Compound	Space group	System	Functional	Result
HfTiTaNbN4	P2/m	1 + 1 superlattice	GGA-PBEsol	mean density of states in a window of roughly ±0.4 eV centred on EF 0.391 states/eV per atom
cubic CsGeBr3	-	-	HSE	calculated bandgap 0.96 eV
orthorhombic Nb2AsP	Imm2, No. 44	-	PBE+SOC	mean density of states in a window of roughly ±0.4 eV centred on EF 0.276 states/eV per atom
Fe2CoAu	Pmmm	-	GGA-PBEsol	mean density of states in a window of roughly ±0.4 eV centred on EF 0.852 states/eV per atom; spin polarization around the Fermi energy -54.22 %; maximum atom-resolved spin moment 2.675 Bohr magnetons